Computed values

| compound | space group | system | method | remark | result | experiment |
|---|---|---|---|---|---|---|
| CuLaMgP2 | P3m1 | - | DFT (r2SCAN) | - | mean onsite force constant of the lanthanum atoms 128 N/m; mean onsite force constant of the magnesium atoms 107 N/m; mean onsite force constant of the copper atoms 36 N/m; mean onsite force constant of the phosphorus atoms 127 N/m | - |
| ZnInRhO4 | Imma | at 300 K | DFT (r2SCAN) | - | 50% quantile of the κL-weighted phonon frequency distribution 57 cm⁻¹; 90% quantile of the κL-weighted phonon frequency distribution 171 cm⁻¹ | - |
| BaB6 | Pm-3m | - | DFT (r2SCAN) | - | formation energy from the elements -0.50 eV per atom | formation enthalpy = -79.6 kcal/mol, or -0.493 eV/atom (298 K) |
| NO4Y | Pcca | electron transport | HSE06 with spin–orbit coupling | The electrons are so heavy that they may hop rather than move in bands, which the calculation assumes | peak τ-scaled power factor σS²/τ at room temperature 8.1 ×10¹⁰ W/(m K² s); peak τ-scaled power factor σS²/τ at 600 K 10 ×10¹⁰ W/(m K² s); peak τ-scaled power factor σS²/τ at 900 K 11 ×10¹⁰ W/(m K² s) | - |